Calculated properties

Formula & Space group & System & Functional & Remark & Result & experiment \\
\hline
Sc2Tc2O7 & Fd-3m & - & DFT (r2SCAN) & - & formation energy -2.60 eV per atom & - \\
Ba3O2(O2) & Pnnm & - & DFT (r2SCAN) & - & formation energy -2.46 eV per atom & - \\
Sc2NbO5 & C2/m & - & DFT (r2SCAN) & - & density 4.30 g/cm³; cohesive energy 6.95 eV/atom & - \\
YMo2N5 & P42_12 & - & DFT (r2SCAN) & - & volume 16.2 Å³ per atom & - \\
Y2MnAl3 & R-3m & - & DFT (r2SCAN) & - & density 4.32 g/cm³; energy above competing phases -26 meV/atom; cohesive energy 4.21 eV/atom; states at Fermi level 0.52 per eV per atom & - \\
Mn3CoNi2 & C2/m & (100) surface & DFT (r2SCAN) & - & surface energy 1.75 J/m² & - \\
TlCoO2 & Cmc2_1 & - & hybrid DFT (HSE06) & - & computed least direct gap 2.42 eV & - \\
FeGeSi & Cmce & - & DFT (r2SCAN) & - & formation energy -0.02 eV per atom & - \\
Zn3Sb2As4 & P4_32_12 & - & r2SCAN+rVV10 & - & magnetic moment 0.00 μB per atom & - \\
Re2TcO7 & I-4m2 & - & DFT (r2SCAN) & - & volume 12.7 Å³ per atom & - \\
Pb2ZrO5 & P2_1/c & - & r2SCAN+rVV10 & - & density 8.19 g/cm³; energy above competing phases 65 meV/atom & - \\
TiMoBe4 & P6_3/mmc & - & DFT (r2SCAN) & the magnetic order is undecided & magnetic moment 0.00 μB per atom & - \\
CaSO4 (calcium sulfate) & P-6 & - & DFT (r2SCAN) & - & density 3.09 g/cm³; energy above competing phases 523 meV/atom; cohesive energy 4.60 eV/atom & CaSO4 (Cmcm): cohesive energy 2887.8 kJ/mol (298.15 K, enthalpy of atomisation at 298 K); CaSO4 (anhydrite, Cmcm): density 2.98 g/cm³ (specific gravity) \\
Zr2AlSb2 & P-4c2 & - & r2SCAN+rVV10 & - & formation energy -0.35 eV per atom & - \\
Tl4In2Se5 & Pna2_1 & - & HSE06+D3 & - & computed least direct gap 1.71 eV; computed band gap with spin-orbit coupling 1.50 eV; density 7.68 g/cm³; energy above competing phases 42 meV/atom & - \\
Ni2Ga2O5 & P2 & - & r2SCAN+U & - & volume 9.9 Å³ per atom & - \\
ScW2Re2C4 & P-3m1 & along: 0 0 1 & DFT (r2SCAN) & - & ideal tensile strength along c 58.0 GPa; tensile strain at the peak stress 13 % & - \\
Y3N & R-3 & - & DFT (r2SCAN) & - & density 4.77 g/cm³; energy above competing phases 71 meV/atom; cohesive energy 5.20 eV/atom; states at Fermi level 0.35 per eV per atom & - \\
Cu2NiF8 & P21 & - & r2SCAN+U & - & shear modulus 44 GPa; Young's modulus 109 GPa & - \\
Pb3CdZn2O6(OH)6 & P2_1/c & - & DFT (r2SCAN) & - & electronic permittivity by r2SCAN 4.98 & - \\
AlGe5Bi2 & R-3m & - & r2SCAN+rVV10 & - & density 6.31 g/cm³; energy above competing phases 120 meV/atom; cohesive energy 3.52 eV/atom; states at Fermi level 0.23 per eV per atom & - \\
Al2VO4 & Pma2 & - & r2SCAN+U & - & lead of parallel spins over the best other order -255 meV per magnetic atom & - \\
AgAsSe2 & Cm & without spin polarization & r2SCAN+rVV10 & - & density 6.57 g/cm³; cohesive energy 3.01 eV/atom; states at Fermi level 0.011 per eV per atom & - \\
SrY2ZnO5 & Pnma & - & DFT (r2SCAN) & - & formation energy -3.09 eV per atom & - \\
BiCuO3 & R3c & - & r2SCAN+U & - & shear modulus 61 GPa; Young's modulus 157 GPa & - \\
VCr2C & Cmcm & (041) surface, no spin & DFT (r2SCAN) & - & work function 4.28 eV & - \\
MoN2 (molybdenum dinitride) & P-6m2 & - & DFT (r2SCAN) & - & formation energy -0.40 eV per atom & - \\
Ac4Ni4Hf3Sn4F8 & P3m1 & - & hybrid DFT (HSE06) & - & Young's modulus in HSE06 109 GPa; shear modulus in HSE06 41 GPa; bulk modulus in HSE06 103 GPa; acoustic impedance 37.6 MRayl & - \\
Sc2PtAl & Fm-3m & (331) surface & DFT (r2SCAN) & - & surface energy 1.23 J/m² & - \\
Nb2O3 (niobium(III) oxide) & C2/c & - & r2SCAN+DMFT at 600 K, paramagnetic & - & mass enhancement by DMFT 1.09; electronic heat capacity coefficient γ by DMFT, per formula unit 2.5 mJ/(mol K²); largest instantaneous local moment along one axis by DMFT 1.49 μB; paramagnet's largest lasting local moment along one axis by DMFT 0.09 μB; paramagnet's gap by DMFT 0.0 eV & - \\
Li2Fe(O2)(PO4) & P2_1/m & - & r2SCAN+U & - & formation energy -2.06 eV per atom & - \\
NiFeAl2S5 & P2221 & - & r2SCAN+rVV10 & - & density 3.62 g/cm³; energy above competing phases 34 meV/atom; cohesive energy 4.53 eV/atom; states at Fermi level 0.19 per eV per atom & - \\